- CdSn5O6 [Pmm2, no. 25], N_O (site 2 of 4), doped with 8.33% nitrogen: LDA mean density of states in a window of roughly ±0.4 eV centred on EF 0.108 states/eV per atom
- corundum-type In2O3 [R-3c, no. 167], (0001) surface plane, 4.8 Å slab: PBEsol ionisation energy 5.65 eV [experimental value: In2O3 (Ia-3): ionisation energy = 8.15 eV]
- B2PSb [P3m1, no. 156], (11-20) surface plane, 8.7 Å slab: PBE conduction band minimum below the vacuum level 4.49 eV
- Nb2SiN [Amm2]: r2SCAN mass density 6.710 g cm⁻³, average nearest-neighbor distance ⟨dNN⟩ 2.285 Å, unit cell dimension a 6.968 Å, b-axis lattice constant 2.931 Å, c lattice constant 16.57 Å, mean Si–neighbor distance (6 nearest neighbors) 2.638 Å